Calculated properties

YFe2Ge2 (space group I4/mmm)
functional: PBE
ρ: 7.05 g/cm3
energy relative to competing phases: -28 meV atom⁻¹
energy of cohesion: 4.77 eV atom⁻¹
DOS at the Fermi level: 0.49 per eV per atom

Ba3Mn2Ni4As6 (space group I4/mmm)
functional: r2SCAN
ρ: 6.31 g/cm3
energy relative to competing phases: 4 meV atom⁻¹
energy of cohesion: 4.05 eV atom⁻¹
DOS at the Fermi level: 0.50 per eV per atom